ferroelectric o-phase (Pca21) Hf₀.₅Zr₀.₅O₂ (001) layer between two grounded Mo (110) contacts, 8 cation planes thick, ordered alloy, bcc Mo strained to fit the film, abrupt single-domain model, polarization counted from cubic fluorite, with 1/2 O removed and 1/2 F added for each outermost cation at its top interface, polarized away from the top interface | RPBE on r2SCAN+rVV10 geometries (remark: not checked against measurements) | out-of-plane electric field in the film (negative if it opposes the polarization) 0.2 MV/cm
ferroelectric o-phase (Pca21) Hf₀.₅Zr₀.₅O₂ (001) layer between two grounded W (111) contacts, film: 8 cation layers, ordered alloy, single domain, electrodes: BCC W strained to film, interfaces: abrupt, polarization reference: cubic fluorite | TASK on r2SCAN+rVV10 geometries (remark: not checked against measurements; the electrode is strained by up to 6.7%) | out-of-plane electric field in the film (negative if it opposes the polarization) 5.8 MV/cm